Simulation summary

Experimentally, BiFeO3 (perovskite) has a saturation moment per atom of 0.01 μB (in a saturating field, 5 K, weak ferromagnetism of canted antiferromagnet, epitaxial film, SQUID magnetometry). With DFT (LDA), we obtain for BiFeO$_{3}$ [P4mm] (at p = 2 GPa) a net moment of 0.00 μB/atom.
With LAK, we obtain for CoPb$_{2}$TeO$_{6}$ [Fm-3m] (remark: not the ground state) a net moment of 0.30 μB/atom.
Calculations on cubic CaVO$_{3}$ (at p = 3 GPa) with DFT (LDA) (remark: doubtful) yield a net moment of 0.05 μB/atom.
With WC, we obtain for Ni$_{3}$Cu$_{4}$ [I4/mmm] a net moment of 0.11 μB/atom.
In the lab, MnNi3 (phase not stated) shows a saturation moment per atom of 1.02 μB. Calculations on MnNi3 [Pmmm] with DFT-PBEsol yield a net moment of 1.28 μB/atom.
With AM05, we obtain for Sr$_{2}$ZrRuO$_{6}$ [P4/mmm] (remark: not the ground state; doubtful) a net moment of 0.11 μB/atom.
Calculations on MoCo$_{9}$ [P-6m2] ((0001) in-plane biaxial strain of +1.6%) with DFT-PBEsol yield a net moment of 1.35 μB/atom.
Calculations on Mg$_{2}$Mn$_{3}$AlSe$_{8}$ [R-3m] ((11-20) in-plane biaxial strain of -1%) with DFT-PBEsol yield a net moment of 0.85 μB/atom.
Calculations on La2MnFeO6 [R-3] (+2% uniaxial strain along [0001], other dimensions held) with DFT (LDA) (remark: not the ground state) yield a net moment of 0.10 μB/atom.
With r²SCAN+rVV10, we obtain for CoCu [Pm-3m] (at p = 10 GPa) a net moment of 0.84 μB/atom.
With DFT-PBE, we obtain for Mg$_{2}$CuZnO$_{4}$ [R3m] a net moment of 0.12 μB/atom.
Calculations on MnFeNi6 [P4/mmm] (-2.25% biaxial strain in the (110) plane) with DFT-PBEsol yield a net moment of 1.17 μB/atom.
Calculations on MgCu$_{3}$O$_{4}$ [Amm2] with DFT-PBEsol yield a net moment of 0.13 μB/atom.
Calculations on LiCrPO$_{4}$ [I-4] with DFT-PBE yield a net moment of 0.57 μB/atom.
With DFT (LDA), we obtain for Cr2MoN3 [Immm] a net moment of 0.67 μB/atom.
With rev-vdW-DF2, we obtain for V3ReS8 [P-6m2] (at 1.5 GPa) a net moment of 0.10 μB/atom.
With DFT-PBEsol, we obtain for Fe2CoPdB2 [Cm] (on the lattice of Fe2CoNiB2) a net moment of 0.76 μB/atom.
Calculations on HfCoNiSi$_{2}$ [I-4m2] with DFT-PBE yield a net moment of 0.15 μB/atom.
With DFT-PBEsol, we obtain for Fe5Co3Pt2 [P4/mmm] a net moment of 1.98 μB/atom.
Calculations on MnSe [I-4m2] ((110) in-plane biaxial strain of +2%) with DFT-PBE yield a net moment of 0.00 μB/atom.
In the lab, unstrained Ni3Pt (Cu3Au type (L1_2), ordered, Pm-3m) shows a saturation moment per atom of 0.38 μB (annealed, ordered; extrapolated to 0 K). With DFT-PBE, we obtain for L12 Ni$_{3}$Pt [Pm-3m] ((001) in-plane biaxial strain of +1.5%) a net moment of 0.62 μB/atom.
With PBE+U, we obtain for double perovskite Ca$_{2}$FeOsO$_{6}$ a net moment of 0.20 μB/atom.
Calculations on Li3Co2NbO6 [C2/m] with DFT-PBEsol yield a net moment of 0.52 μB/atom.
With HSE03, we obtain for NaMnO$_{2}$ [P-1] (+1% [001] uniaxial strain, lateral dimensions fixed) a net moment of 0.00 μB/atom.
Calculations on CoNiAl [P3m1] with PBE+D2 yield a net moment of 0.52 μB/atom.
With DFT-PBEsol, we obtain for Mg$_{6}$CoNi$_{2}$ [P2] ((001) in-plane biaxial strain of +2%) a net moment of 0.10 μB/atom.
With PBE+D3(BJ)+U, we obtain for LaCeBr$_{6}$ [P-6] a net moment of 0.12 μB/atom.
With DFT-r2SCAN, we obtain for Sr$_{5}$Fe$_{2}$V$_{3}$O$_{14}$ [P-3m1] a net moment of 0.36 μB/atom.
With PBE+U, we obtain for NiGa2O4 [R3m] a net moment of 0.00 μB/atom.
Calculations on Ca$_{5}$Ni$_{9}$As$_{7}$ [P-6] with DFT-PBE yield a net moment of 0.00 μB/atom.
With DFT-PBE, we obtain for A15 V$_{3}$Ga (under +1.8% shear between [001] and [110]) a net moment of 0.18 μB/atom.
With DFT-PBEsol, we obtain for Mn$_{5}$O$_{8}$ [C2/m] (remark: doubtful: this method may have relaxed the cell to another structure than the given one) a net moment of 0.08 μB/atom.